DFT results

MgO in Fm-3m, B on Mg's site next to a vacancy of O, charge +3, atom: B with 3 O at 1.40 to 1.41 Å and 3 Mg at 2.45 to 2.46 Å, part of the defect by HSE06 ΔSCF on r2SCAN geometries (remark: such values missed their lab check, which had only other elements) → core-level B 1s binding-energy shift (relative to B on Mg's site at charge +1) 0.62 eV
hydroxylated monoclinic HfO2(001) surface (7.6 bridging OH/nm²), B atom (in B2H6; bonded to 4 H) of reacted B2H6 (rearranged), coverage 0.95 per nm² by PBEsol ΔSCF on r2SCAN+rVV10 geometries (remark: not checked against measurements; other products may be lower) → core-level B 1s binding-energy shift (relative to B bonded to 4 H and B in gaseous B2H6) -3.20 eV